Within MACE-MPA-0 (machine-learned potential), the zirconium titanium oxide ZrTiO4 (No. 113) is found to have a cell volume per atom of 12.0 Å3/atom.
In4AlAs3Sb2 (11-20) (No. 160) (slab thickness = 6.5 Å) was studied in optPBE-vdW, where its electron affinity equals 4.61 eV.
the tantalum vanadium germanide Ta5V5Ge6 (No. 38) was studied in OFR2, where its density of states within about 0.4 eV of the Fermi energy equals 0.638 states/eV per atom.
Within r²SCAN, a neutral N vacancy (next to 6 Nb) in Nb5WC2N4 (Imm2) (24-atom cell) is found to have a density of states within about 0.4 eV of the Fermi energy of 0.272 states/eV per atom.
Within MACE-MPA-0 (machine-learned potential), La3CrO (Pm-3m) is found to have a longitudinal sound speed in the polycrystalline material of 3.531 km/s, a shear sound speed (polycrystalline) of 1.807 km/s and an elastic-constant Debye temperature T_D of 201.8 K.
HMnOCl (No. 36) was studied in r²SCAN+rVV10, where its highest spin magnetic moment among all atomic sites equals 4.380 μB.
Yttrium substituting for niobium (site 3 of 3) in niobium silicide Nb5Si3 (No. 69) (1 in every 20 substituted) was studied in r²SCAN+SOC, where its density of states within about 0.4 eV of the Fermi energy equals 0.364 states/eV per atom.
the Ti-Co-Al compound Ti5Co3Al2 (No. 123) was studied in BEEF-vdW, where its density of states within about 0.2 eV of the Fermi energy equals 1.040 states/eV per atom, its spin polarisation near the Fermi level equals 19.31 % and its highest spin magnetic moment among all atomic sites equals 1.003 μB.
Calcium substituting for silver in AgBi2O3F (No. 11) (1 in every 4 substituted) was studied in r²SCAN, where its a-axis length equals 7.648 Å, its unit cell dimension b equals 3.601 Å, its cell parameter along the c axis equals 8.605 Å, its mean distance between the dopant and its 2 nearest neighbours equals 2.250 Å and its volume change per atom equals 0.691 %.
The (101) surface of Al8Si (I4/mmm) (14.4 Å film) was studied in DFT-LDA (remark: doubtful), where its density of states within about 0.2 eV of the Fermi energy equals 0.469 states/eV per atom.
Within AM05, the Na-Ca-Ni-In compound NaCaNi4In4 (No. 2) is found to have a density of states within about 0.4 eV of the Fermi energy of 0.633 states/eV per atom.
Within r²SCAN, the Zr-Ti-Mn compound ZrTi3Mn2 (No. 123) is found to have an a-axis length of 3.008 Å and a cell parameter along the c axis of 10.25 Å.
Bi4P3Se (No. 6) was studied in HSE, where its density of states within about 0.4 eV of the Fermi energy equals 0.282 states/eV per atom.
Within DFT-LDA, a neutral S vacancy (next to 4 In) in MnSnIn4S8 (R3m) (28-atom cell, from the pure elements) (remark: not the ground state; doubtful: it includes the strain energy of another functional's geometry) is found to have a ΔE_f of 1.73 eV.
the Zr-Nb-Cu compound Zr3NbCu2 (No. 123) was studied in GGA-PBEsol, where its density of states within about 0.4 eV of the Fermi energy equals 1.136 states/eV per atom.
Within N12, a neutral vacancy on the nickel sublattice (site 2 of 3) in calcium nickel phosphide Ca2Ni3P4 (No. 115) (36-atom supercell, referenced to the pure elements) (remark: doubtful: it includes the strain energy of another functional's geometry) is found to have a ΔE_f of 1.85 eV.
Within PET-OMAD-S (machine-learned potential), a (110)-oriented surface of Ca-Pb compound CaPb (No. 123) (slab thickness = 10.1 Å) is found to have a surface energy γ of 0.43 J/m².
A neutral Te-on-Fe antisite in TiFeTe (F-43m) (48-atom cell, from the pure elements) was studied in MS-PBEl (remark: doubtful: it includes the strain energy of another functional's geometry), where its ΔE_f equals 7.91 eV.
Within HSE03, a (11-20)-oriented film of Pd-Ni compound PdNi (thickness: approx. 8 Å) is found to have a WF of 4.47 eV.
Pb2SnSTe2 (11-20) (No. 156) (slab thickness = 8.8 Å) was studied in r²SCAN, where its surface energy γ equals 0.20 J/m².
Cadmium substituting for silicon in tantalum silicide Ta2Si (No. 140) (1 in every 8 substituted) was studied in PET-MAD-S 1.6 (machine-learned potential), where its substitutional energy equals 3.77 eV.
the palladium gold tin arsenide PdAu4SnAs2 (No. 71) was studied in HSE, where its calculated electronic band gap equals 0.00 eV.
the yttrium scandium nitride YScN2 (No. 12) was studied in r²SCAN, where its a-axis length equals 10.50 Å, its unit cell dimension b equals 4.732 Å and its cell parameter along the c axis equals 9.389 Å.
Sn6B3O9BrCl2 (No. 146) was studied in HSE, where its hole effective mass m_h* harmonically averaged over directions equals 0.991 m_e and its alloy formation enthalpy from the P321 parent compounds Sn2BO3Br and Sn2BO3Cl equals 1.520 meV per atom.
MgGeSb2 (No. 156) was studied in GGA-PBEsol, where its density of states within about 0.2 eV of the Fermi energy equals 0.445 states/eV per atom and its Fermi-surface average of v_F equals 3.467 10⁵ m/s.
Within r²SCAN, zirconium substituting for lanthanum in Mg-La-Sn compound MgLaSn (No. 189) (1 in every 9 substituted) is found to have a density of states within about 0.4 eV of the Fermi energy of 0.719 states/eV per atom.
Within GGA-PBEsol, the Ta-Pt-Al-In compound Ta2Pt2AlIn (No. 115) is found to have a modulus of rigidity (Hill average) of 78.16 GPa, an E_Hill of 205.2 GPa, an alloy formation enthalpy from the F-43m parent compounds TaPtAl and TaPtIn of 2.718 meV per atom, a polycrystalline Poisson's ratio ν (Hill average) of 0.313, a longitudinal sound speed in the polycrystalline material of 4.686 km/s and a shear sound speed (polycrystalline) of 2.446 km/s.
Nb4B2SnGe (No. 187) was studied in PET-OMat-S (machine-learned potential), where its modulus of rigidity (Hill average) equals 91.90 GPa, its E_Hill equals 230.1 GPa, its elastic modulus C11 equals 246.8 GPa, its elastic modulus C12 equals 91.36 GPa, its elastic modulus C13 equals 117.0 GPa and its elastic modulus C33 equals 250.1 GPa.
A neutral vacancy on the oxygen sublattice (site 4 of 4) in tungsten rhenium oxide W2ReO9 (No. 65) (24-atom simulation cell) was studied in r²SCAN, where its density of states within about 0.4 eV of the Fermi energy equals 0.344 states/eV per atom.
Within HSE, a neutral vacancy on the magnesium sublattice in magnesium zinc telluride MgZn2Te3 (No. 36) (24-atom simulation cell) (remark: doubtful: the moment doesn't fit the electron count, so bands are partly filled on this k-mesh) is found to have a calculated maximum gap around the Fermi energy of 1.905 eV, a calculated HOMO-LUMO energy gap ΔE_HL of 0.000 eV, a total magnetic moment per cell of 1 μB and a highest spin magnetic moment among all atomic sites of 0.279 μB.
Within SCAN+rVV10, a neutral aluminum-on-silver antisite (site 1 of 2) in Ag-Al compound AgAl (No. 11) (32-atom simulation cell) is found to have a density of states within about 0.4 eV of the Fermi energy of 0.238 states/eV per atom.
Within MACE-MPA-0 (machine-learned potential), the barium titanium oxide BaTiO3 (No. 20) is found to have an E_f of -3.23 eV atom⁻¹. When BaTiO3 (P4mm) is measured, the formation enthalpy is -3.4405 eV/atom (298 K).